First-principles data

1. Cu<sub>4</sub>SnP<sub>10</sub> (space group R3m, rhombohedral): DFT (r2SCAN) average partial charge on copper by Bader partitioning 0.24 e, average partial charge on tin by Bader partitioning 0.70 e, average partial charge on phosphorus by Bader partitioning -0.17 e
2. Sc<sub>2</sub>Ru<sub>4</sub>Al<sub>3</sub> (space group P-3m1, trigonal): DFT (r2SCAN) average partial charge on scandium by Bader partitioning 1.51 e, average partial charge on ruthenium by Bader partitioning -1.82 e, average partial charge on aluminum by Bader partitioning 1.43 e
3. SrCaMnRuO<sub>6</sub> (space group P2<sub>1</sub>, monoclinic): r2SCAN+U average partial charge on strontium by Bader partitioning 1.62 e, average partial charge on calcium by Bader partitioning 1.62 e, average partial charge on manganese by Bader partitioning 1.87 e, average partial charge on ruthenium by Bader partitioning 2.05 e, average partial charge on oxygen by Bader partitioning -1.19 e
4. C<sub>8</sub>H<sub>12</sub>ClN<sub>3</sub>O<sub>3</sub>S (space group P2<sub>1</sub>, monoclinic): r2SCAN+rVV10 average partial charge on carbon by Bader partitioning 0.67 e, average partial charge on hydrogen by Bader partitioning 0.24 e, average partial charge on oxygen by Bader partitioning -1.18 e, average partial charge on nitrogen by Bader partitioning -1.32 e, average partial charge on sulfur by Bader partitioning 0.03 e, average partial charge on chlorine by Bader partitioning -0.78 e
5. Li<sub>3</sub>MgHg<sub>2</sub> (space group P-3m1, trigonal): DFT (r2SCAN) average partial charge on lithium by Bader partitioning 0.86 e, average partial charge on magnesium by Bader partitioning 1.36 e, average partial charge on mercury by Bader partitioning -1.96 e
6. WMo<sub>3</sub>Te<sub>2</sub>Se<sub>2</sub>S<sub>4</sub> (space group P3m1, trigonal): r2SCAN+rVV10 average partial charge on tungsten by Bader partitioning 1.49 e, average partial charge on molybdenum by Bader partitioning 0.99 e, average partial charge on tellurium by Bader partitioning -0.27 e, average partial charge on selenium by Bader partitioning -0.53 e, average partial charge on sulfur by Bader partitioning -0.72 e
7. C5H2F4N2 (space group P21/c): r2SCAN+rVV10 average partial charge on carbon by Bader partitioning 0.87 e, average partial charge on hydrogen by Bader partitioning 0.49 e, average partial charge on nitrogen by Bader partitioning -1.32 e, average partial charge on fluorine by Bader partitioning -0.68 e
8. PbIn<sub>4</sub>S<sub>7</sub> (space group Pmn2<sub>1</sub>, orthorhombic): r2SCAN+rVV10 average partial charge on lead by Bader partitioning 1.11 e, average partial charge on indium by Bader partitioning 1.33 e, average partial charge on sulfur by Bader partitioning -0.92 e
9. AlSn4Sb5 (space group R3m): r2SCAN+rVV10 average partial charge on aluminum by Bader partitioning 1.79 e, average partial charge on tin by Bader partitioning 0.33 e, average partial charge on antimony by Bader partitioning -0.62 e
10. BaZrNb<sub>2</sub>O<sub>8</sub> (space group P-3m1, trigonal): DFT (r2SCAN) average partial charge on barium by Bader partitioning 1.67 e, average partial charge on zirconium by Bader partitioning 2.75 e, average partial charge on niobium by Bader partitioning 2.71 e, average partial charge on oxygen by Bader partitioning -1.23 e
11. TlCuPaSe<sub>4</sub> (space group P2<sub>1</sub>/m, monoclinic): r2SCAN+rVV10 average partial charge on thallium by Bader partitioning 0.62 e, average partial charge on copper by Bader partitioning 0.36 e, average partial charge on protactinium by Bader partitioning 2.11 e, average partial charge on selenium by Bader partitioning -0.77 e
12. Th<sub>7</sub>Ru<sub>3</sub> (space group P6<sub>3</sub>mc, hexagonal): DFT (r2SCAN) average partial charge on thorium by Bader partitioning 0.81 e, average partial charge on ruthenium by Bader partitioning -1.90 e